Within r2SCAN+rVV10, La$_4$Sn$_3$ (space group I-43d, cubic) is found to have a heat of formation of -0.9 eV atom⁻¹.